Computed values

Calculations on Ta2FeCo3Al2 (P-4m2) with r²SCAN (remark: the magnetic order is undecided) yield a net magnetization of 0.4 μ_B/atom.

Calculations on RbAlTe2O8 (C2/m) with r²SCAN yield a net magnetization of 0.0 μ_B/atom.

With r²SCAN, we obtain for Hf2RuIr (Fm-3m) a net magnetization of 0.2 μ_B/atom.

With r²SCAN+rVV10, we obtain for Hg3Ga4Se9 (P1) a net magnetization of 0.0 μ_B/atom.